DFT results

crystal  symmetry  method  remark  result
GaVC2  P63mc  MACE-MPA-0 (machine-learned potential)  -  C44 53.92 GPa; isotropic Poisson ratio (VRH) 0.337; aggregate compressional wave velocity VP 7.094 km/s; vt (polycrystal) 3.516 km/s; Debye temperature from elastic wave velocities 512.1 K
MgZnSe2  P63mc  SevenNet-l3i5 (machine-learned potential)  -  C44 14.32 GPa; isotropic Poisson ratio (VRH) 0.342; aggregate compressional wave velocity VP 4.183 km/s; vt (polycrystal) 2.048 km/s; Debye temperature from elastic wave velocities 233.0 K
AgCo2Cu  P4mm, #99  EAM (force field)  -  C44 67.36 GPa; isotropic Poisson ratio (VRH) 0.351; aggregate compressional wave velocity VP 4.602 km/s; vt (polycrystal) 2.204 km/s; Debye temperature from elastic wave velocities 313.0 K
Pt4S7Se  P3m1, #156  PBE+D3(BJ)  doubtful  C44 46.59 GPa; isotropic Poisson ratio (VRH) 0.193
Cu6Zn  R-3m  PET-MAD-S 1.6 (machine-learned potential)  -  C44 43.82 GPa; isotropic Poisson ratio (VRH) 0.327; aggregate compressional wave velocity VP 4.648 km/s; vt (polycrystal) 2.355 km/s; Debye temperature from elastic wave velocities 345.5 K
Co6Cu  R-3m  SevenNet-l3i5 (machine-learned potential)  -  C44 65.35 GPa; isotropic Poisson ratio (VRH) 0.299; aggregate compressional wave velocity VP 5.313 km/s; vt (polycrystal) 2.843 km/s; Debye temperature from elastic wave velocities 424.3 K
Hf6In5  P63/mmc, #194  SevenNet-0 (machine-learned potential)  -  C44 28.47 GPa; maximum zone-centre vibrational frequency of the computational cell 161.9 cm^-1
LiBiO3 (lithium bismuthate)  R-3, #148  r2SCAN+rVV10  -  C44 11.33 GPa; maximum zone-centre vibrational frequency of the computational cell 567.6 cm^-1; isotropic Poisson ratio (VRH) 0.345; aggregate compressional wave velocity VP 3.893 km/s; vt (polycrystal) 1.895 km/s; Debye temperature from elastic wave velocities 275.4 K
CoFeNi  I4mm, #107  SevenNet-0 (machine-learned potential)  doubtful: it relaxed to a cell whose proportions differ from the given one's by over 8%  C44 65.51 GPa
Mg6O12SeTe  R-3, #148  PBEsol  -  C44 78.70 GPa; maximum zone-centre vibrational frequency of the computational cell 771.6 cm^-1; mixing energy relative to Mg3TeO6 and Mg3SeO6 in the R-3 structure 9.153 meV per atom; isotropic Poisson ratio (VRH) 0.264; aggregate compressional wave velocity VP 7.401 km/s; vt (polycrystal) 4.189 km/s
Cd4MgO6Zn  P3m1, #156  MACE-MPA-0 (machine-learned potential)  -  C44 19.10 GPa; maximum zone-centre vibrational frequency of the computational cell 541.7 cm^-1; mixing energy relative to MgZn5O6 and MgCd5O6 in the P3m1 structure 19.00 meV per atom
Co6PdPtSi8  R3, #146  GFN1-xTB (tight binding)  -  C44 59.76 GPa; maximum zone-centre vibrational frequency of the computational cell 385.4 cm^-1; mixing energy relative to Co3PdSi4 and Co3PtSi4 in the R3 structure -1.155 meV per atom; isotropic Poisson ratio (VRH) 0.347; aggregate compressional wave velocity VP 5.580 km/s; vt (polycrystal) 2.701 km/s
Cd4MgSe5  R3m, #160  PET-OMat-S (machine-learned potential)  -  C44 13.50 GPa; isotropic Poisson ratio (VRH) 0.345; aggregate compressional wave velocity VP 3.641 km/s; vt (polycrystal) 1.770 km/s; Debye temperature from elastic wave velocities 192.1 K
AlFeMo  I4mm, #107  EAM (force field)  -  C44 64.11 GPa; isotropic Poisson ratio (VRH) 0.343; aggregate compressional wave velocity VP 4.727 km/s; vt (polycrystal) 2.313 km/s; Debye temperature from elastic wave velocities 317.9 K
CaMn2PAs  P3m1  MACE-MPA-0 (machine-learned potential)  -  C44 50.83 GPa; isotropic Poisson ratio (VRH) 0.252; aggregate compressional wave velocity VP 4.847 km/s; vt (polycrystal) 2.790 km/s; Debye temperature from elastic wave velocities 351.7 K
Al3InO6  R3, #146  PBEsol  -  C44 104.2 GPa; isotropic Poisson ratio (VRH) 0.270; aggregate compressional wave velocity VP 8.483 km/s; vt (polycrystal) 4.762 km/s; Debye temperature from elastic wave velocities 745.7 K